{"compound": "LiScGeS4", "space_group": "Pnma", "method": "r2SCAN+rVV10", "formation energy per atom [eV atom⁻¹]": -1.33}
{"compound": "Ta2O6(NO)", "space_group": "P4mm", "method": "r2SCAN+rVV10", "mass density [g cm⁻³]": 6.53, "decomposition energy (negative if stable) [meV per atom]": 278, "cohesive energy per atom [eV atom⁻¹]": 6.13, "total density of states (TDOS) at E_F [per eV per atom]": 0.29}